Calculated properties

We ran DFT (r2SCAN) on ZrRhGe (010) (Pnma) (4.0-Å-thick slab) (remark: doubtful: the average over energy may be far from the value at the Fermi level itself, and can even change the other way) and found that its density of states within about 0.2 eV of the Fermi level is 0.648 states/eV per atom.
We ran vdW-DF2 on the (100) surface of TiVAs (P4/nmm) (8.9 Å film) and found that its density of states within about 0.2 eV of the Fermi level is 0.862 states/eV per atom.
When the (110) surface of TiWMoAl (F-43m) (4.4 Å film) is calculated with r2SCAN+SOC, the density of states within about 0.2 eV of the Fermi level is 0.976 states/eV per atom.
When a thin film exposing the (101̄0) face of Mn₃Sn (around 9 angstroms thick, outermost tin swapped out for lead) is calculated with HSEsol, the density of states within about 0.2 eV of the Fermi level is 0.500 states/eV per atom, the spin polarisation near the Fermi level is -20.39 % and the largest spin moment on one atom is 3.826 μB.
We ran DFT (PBEsol) on Ba₃Cu₂O₅ (Immm) and found that its density of states within about 0.2 eV of the Fermi level is 0.212 states/eV per atom, its shear modulus (Hill average) is 46.76 GPa, its Young's modulus (Hill average) is 121.3 GPa, its Poisson's ratio (Hill average) is 0.297, its longitudinal speed of sound in a polycrystal is 4.989 km/s and its transverse speed of sound in a polycrystal is 2.681 km/s.
We ran hybrid DFT (HSE06) on MgRhNiIn (F-43m) and found that its density of states within about 0.2 eV of the Fermi level is 0.425 states/eV per atom and its mean Fermi velocity is 5.575 10⁵ m/s.
When TaNbC (112̄0) (P3m1) (7.8-Å-thick slab) is calculated with optB86b-vdW, the density of states within about 0.2 eV of the Fermi level is 0.622 states/eV per atom.
When RhPd5 (P4/mmm) is calculated with r2SCAN+SOC, the density of states within about 0.2 eV of the Fermi level is 1.839 states/eV per atom.